{"formula": "a-InGaZnO₄ (low density, 4.75 g/cc)", "case": "Zn atom (bonded to 4 O at 1.93 to 2.00 Å), quenched sample no. 1, free of defects", "xc": "r2SCAN with semicore states", "remark": "such values missed their lab check; a learned potential made the glass", "⁶⁷Zn quadrupole coupling constant (C_Q) [MHz]": 36.2}